When Sc5TlGa2 in I4/mcm, No. 140 is calculated with r2SCAN+rVV10, the density is 5.47 g cm⁻³, the energy relative to the most stable decomposition products is -1 meV atom⁻¹, the cohesive energy Ec is 4.24 eV atom⁻¹ and the total density of states (TDOS) at EF is 0.54 per eV per atom. We ran DFT-r2SCAN on SrMg5Al2 in Immm, No. 71 and found that its density is 2.18 g cm⁻³, its energy relative to the most stable decomposition products is 34 meV atom⁻¹, its cohesive energy Ec is 2.28 eV atom⁻¹ and its total density of states (TDOS) at EF is 0.36 per eV per atom.